At the PET-MAD-S 1.6 (machine-learned potential) level, the (10-10) surface of NiPo (P63/mmc) (14.4 Å film) shows a surface energy of 0.59 J/m2.

At the HSE06 hybrid DFT level, the (100) facet of BeZn4S5 (I-4m2, no. 119) (5.6 Å film) (remark: doubtful: it includes the strain energy of another functional's geometry) shows a surface energy of 0.53 J/m2.

At the r2SCAN meta-GGA level, the (110) facet of CrPd4Au4 (I4/mmm, no. 139) (11.9 Å film) (remark: not the ground state) shows a surface energy of 1.24 J/m2.

According to DFT (PBEsol), the (001) facet of CrGe2 (Pnma, no. 62) (16.3 Å film) has a surface energy of 2.12 J/m2.

At the SOGGA level, the (10-10) facet of CoAl6Ge2 (P-62m, no. 189) (17.2 Å film) (remark: doubtful: it includes the strain energy of another functional's geometry) shows a surface energy of 1.02 J/m2.

According to PET-OMAD-S (machine-learned potential), the (11-20) facet of BeCdSSe (P3m1, no. 156) (9.5 Å film) has a surface energy of 0.05 J/m2.

At the vdW-DF-C09 level, the (100) facet of LuB2C (Pbam, no. 55) (13.3 Å film) (remark: doubtful: it includes the strain energy of another functional's geometry) shows a surface energy of 3.27 J/m2.

According to SOGGA, the (100) facet of Sc5Sb4Se (Immm, no. 71) (8.1 Å film) (remark: doubtful: it includes the strain energy of another functional's geometry) has a surface energy of 1.16 J/m2.

At the SevenNet-l3i5 (machine-learned potential) level, the (111) facet of A15 Cr (5.5 Å film) shows a surface energy of 3.56 J/m2. As measured, Cr (phase not stated) has a mean surface energy of 2.3 J/m² (at melting point).

According to DFT (PBEsol), the (10-10) facet of In2GaN3 (P-3m1, no. 164) (11.0 Å film) has a surface energy of 1.94 J/m2.

According to HSE06 hybrid DFT, the (110) facet of Sc2AsSb (P4/mmm, no. 123) (16.9 Å film) (remark: doubtful: it includes the strain energy of another functional's geometry) has a surface energy of 0.55 J/m2.

At the DFT-LDA level, the (110) facet of Co3Cu2Al8 (Cmmm, no. 65) (19.6 Å film) (remark: doubtful: it includes the strain energy of another functional's geometry) shows a surface energy of 1.59 J/m2.

According to PET-OMat-S (machine-learned potential), the (100) surface of Zr2ZnIn (I4/mmm) (6.5 Å film) has a surface energy of 1.29 J/m2.

At the HSE06 hybrid DFT level, the (100) facet of Ca4Sb2N (I4/mmm, no. 139) (9.5 Å film) (remark: doubtful: it includes the strain energy of another functional's geometry) shows a surface energy of 0.75 J/m2.

According to SevenNet-0 (machine-learned potential), the (100) surface of BaTiO3 (C2/m) (12.9 Å film) has a surface energy of 0.21 J/m2.

At the BLYP level, the (100) facet of ZrMoSi (Pnma, no. 62) (3.5 Å film) (remark: doubtful: it includes the strain energy of another functional's geometry) shows a surface energy of 2.06 J/m2.

At the rMS-RPBEl level, the (111) facet of Ir6Al2B (Fm-3m, no. 225) (18.1 Å film) (remark: doubtful: it includes the strain energy of another functional's geometry) shows a surface energy of 2.42 J/m2.

At the rev-vdW-DF2 level, the (100) facet of TiIr5 (Cmmm, no. 65) (7.6 Å film) (remark: doubtful: it includes the strain energy of another functional's geometry) shows a surface energy of 3.37 J/m2.

According to SOGGA, the (11-20) facet of Y2Cu6Al (P-3m1, no. 164) (10.7 Å film) (remark: doubtful: it includes the strain energy of another functional's geometry) has a surface energy of 1.65 J/m2.

According to HSE06 hybrid DFT, the (0001) facet of Ni2Sn3 (P6_3/mmc, no. 194) (6.2 Å film) (remark: doubtful: it includes the strain energy of another functional's geometry) has a surface energy of 0.88 J/m2.

According to HSE06 hybrid DFT, the (100) facet of MnAuO3 (P2_1/m, no. 11) (17.8 Å film) (remark: not the ground state; doubtful: it includes the strain energy of another functional's geometry) has a surface energy of 1.77 J/m2.

According to optB86b-vdW, the (101) facet of Ir3Ga2Al (P4/mmm, no. 123) (8.6 Å film) (remark: doubtful: it includes the strain energy of another functional's geometry) has a surface energy of 2.35 J/m2.

According to DFT (PBEsol), the (11-20) facet of Ba3AlN3 (P6_3/m, no. 176) (8.0 Å film) has a surface energy of 0.87 J/m2.

According to DFT (PBEsol), the (100) facet of Ti8Zn (I4/mmm, no. 139) (8.6 Å film) has a surface energy of 2.21 J/m2.

At the BLYP level, the (110) facet of namansilite (NaMnSi2O6) (12.6 Å film) (remark: doubtful: it includes the strain energy of another functional's geometry) shows a surface energy of 0.55 J/m2.

According to r2SCAN meta-GGA, the (010) surface of HfMnO4 (P2/c) (15.4 Å film) (remark: not the ground state) has a surface energy of 1.10 J/m2.

At the r2SCAN meta-GGA level, the (100) facet of KLiZnTe2 (I-4m2, no. 119) (4.3 Å film) shows a surface energy of 0.27 J/m2.

At the r2SCAN meta-GGA level, the (010) surface of RbKPt2O4 (Amm2) (4.7 Å film) shows a surface energy of 0.18 J/m2.

At the MACE-MPA-0 (machine-learned potential) level, the (001) facet of Y6NiBr10 (P-1, no. 2) (8.3 Å film) shows a surface energy of 0.06 J/m2.

According to PET-OMAD-S (machine-learned potential), the (100) facet of LaSc2Rh9 (C2/m, no. 12) (12.6 Å film) has a surface energy of 1.72 J/m2.

According to DFT-LDA, the (001) surface of Zr2CuSi4 (Cmcm) (3.7 Å film) (remark: doubtful: it includes the strain energy of another functional's geometry) has a surface energy of 1.80 J/m2.

At the HSE06 hybrid DFT level, the (110) facet of Ru3RhAl4 (P4/mmm, no. 123) (4.2 Å film) (remark: doubtful: it includes the strain energy of another functional's geometry) shows a surface energy of 2.57 J/m2.